Computed values

formula & space group & case & method & remark & result \\
\hline
alpha-Al2O3 & R-3c & La on Al's site next to a vacancy of Al, charge -3, atom: Al with 6 O at 1.84 to 1.98 Å, 2.4 Å from the defect & r2SCAN ΔSCF & such values missed their lab check, which had only other elements & Al 2p BE shift vs. pristine crystal -1.55 eV; initial-state term of ΔEB(Al 2p) (defective minus perfect crystal) -1.58 eV; screening contribution to the Al 2p binding-energy shift with respect to the pristine crystal 0.03 eV \\
Al0.25Ga0.75N/Si3N4 heterostructure formed on the polar surfaces of Al0.25Ga0.75N & - & Al atom (bonded to 4 N at 1.88 to 1.91 Å; 4.5 Å from the defect's centre; 5.8 Å into the Al0.25Ga0.75N from the interface at the metal face (0001) of Al0.25Ga0.75N) at interstitial H (charge +1; 3.9 Å into the Al0.25Ga0.75N from the interface at the metal face (0001) of Al0.25Ga0.75N) in a stack & HSE06 ΔSCF & atoms' shifts narrowly missed their lab check; one small model of the interface; the frozen core made Al's shifts 12% off in test molecules & Al 2p core-level shift (CLS) referenced to the same atom in the defect-free cell 0.27 eV \\
zinc-blende aluminum arsenide & - & Al on the As site (Al_As), charge +4, atom: Al with 3 As at 2.63 Å and 6 Al at 2.85 to 3.24 Å, part of the defect & PBEsol ΔSCF on r2SCAN geometries & such values missed their lab check, which had only other elements; one k-point can split like atoms by about 0.3 eV; less sure, as charge may have moved towards the hole & Al 2p BE shift vs. pristine crystal 1.80 eV \\
rutile TiO2 & P42/mnm & Al on Ti's site next to F on O's site, charge 0, atom: Al with 5 O at 1.87 to 1.94 Å and 1 F at 1.91 Å, part of the defect & HSE06 ΔSCF on r2SCAN geometries & such values missed their lab check, which had only other elements & ΔEB(Al 2p) relative to Al_Ti (q = -1) 0.26 eV \\
Al0.25Ga0.75N/SiO2 heterostructure formed on the polar surfaces of Al0.25Ga0.75N & - & Al atom (bonded to 4 N at 1.80 to 1.91 Å; 1.8 Å from the defect's centre; 1.4 Å into the Al0.25Ga0.75N from the interface at the N face (000-1) of Al0.25Ga0.75N) at an N dangling bond (backed by two Al and one Ga) (charge -1; 1.1 Å into the Al0.25Ga0.75N from the interface at the N face (000-1) of Al0.25Ga0.75N) in a stack & r2SCAN ΔSCF on HSE06 geometries & atoms' shifts narrowly missed their lab check; one small model of the interface; the frozen core made Al's shifts 12% off in test molecules & Al 2p core-level shift (CLS) referenced to the same atom in the defect-free cell -1.06 eV \\
rhombohedral LaAlO3 & R-3c & Sb on Al's site, charge +2, atom: Al with 6 O at 1.87 to 1.93 Å, 3.8 Å from the defect & HSE06 ΔSCF on r2SCAN geometries & such values missed their lab check, which had only other elements & Al 2p BE shift vs. pristine crystal 0.31 eV \\
alpha-quartz germania & - & H–Al defect pair (H_i–Al_Ge), charge 0, atom: Al with 4 O at 1.71 to 1.89 Å, part of the defect & PBEsol ΔSCF on r2SCAN geometries & such values missed their lab check, which had only other elements & ΔEB(Al 2p) relative to Al_Ge (q = -1) 1.32 eV \\
a-HfO2/a-Al2O3 stack & - & Al atom (bonded to 3 O at 1.76 to 1.80 Å and 1 Al at 2.72 Å; 1.6 Å from the defect's centre; 3.1 Å into the amorphous Al2O3 from the interface) at an O vacancy (charge 0; 3.1 Å into the amorphous Al2O3 from the interface) in a stack & HSE06 ΔSCF & atoms' shifts narrowly missed their lab check; one small model of the interface; the frozen core made Al's shifts 12% off in test molecules & Al 2p core-level shift with respect to the mean binding energy in the interior of a-Al2O3 without the defect -0.55 eV \\
w-aluminum nitride & - & S–Ca defect pair (S_N–Ca_Al), charge 0, atom: Al with 3 N at 1.85 to 1.87 Å and 1 S at 2.18 Å, 2.2 Å from the defect & r2SCAN ΔSCF & such values missed their lab check, which had only other elements & Al 2p BE shift vs. pristine crystal 0.27 eV; initial-state term of ΔEB(Al 2p) (defective minus perfect crystal) 0.36 eV; screening contribution to the Al 2p binding-energy shift with respect to the pristine crystal -0.09 eV \\
4H-silicon carbide & P63mc & P–Al defect pair (P_Si–Al_Si), 4H polytype, charge 0, on the Si site with 4 C at 1.88 to 1.89 Å, atom: Al with 4 C at 1.96 to 2.01 Å, part of the defect & PBEsol ΔSCF on r2SCAN geometries & such values missed their lab check, which had only other elements & ΔEB(Al 2p) relative to Al_Si (q = -1) 0.49 eV \\
amorphous-Al2O3/β-Ga2O3(-201) stack & - & Al atom (bonded to 1 H at 1.69 Å and 3 O at 1.77 to 1.78 Å; bonded to the added H; 0.5 Å into the amorphous Al2O3 from the interface) at an O vacancy with added 2 H (charge +2; 0.6 Å into the amorphous Al2O3 from the interface) in a stack & PBEsol ΔSCF on HSE06 geometries & atoms' shifts narrowly missed their lab check; one small model of the interface; the glass has partly ordered; atoms move off their sites; the frozen core made Al's shifts 12% off in test molecules & Al 2p core-level shift (CLS) referenced to the same atom in the defect-free cell 0.34 eV; Al 2p ΔBE, initial-state part (with defect minus without, same atom) 0.57 eV; Al 2p chemical shift due to final-state effects, relative to the same atom in the defect-free system -0.23 eV \\
amorphous Al2O3 on amorphous SiO2 & - & Al atom (bonded to 4 O at 1.75 to 1.91 Å; 3.1 Å from the defect's centre; 1.8 Å into the amorphous Al2O3 from the interface) at an O vacancy with added 2 H (charge +4; 2.0 Å into the amorphous Al2O3 from the interface) in a stack & PBEsol ΔSCF on HSE06 geometries & atoms' shifts narrowly missed their lab check; one small model of the interface; includes a wider rearrangement of the stack; an unsure alignment; atoms move off their sites; the passivant doesn't stay bonded at the defect; the frozen core made Al's shifts 12% off in test molecules & Al 2p core-level shift (CLS) referenced to the same atom in the defect-free cell 3.39 eV; Al 2p ΔBE, initial-state part (with defect minus without, same atom) 3.45 eV; Al 2p chemical shift due to final-state effects, relative to the same atom in the defect-free system -0.06 eV \\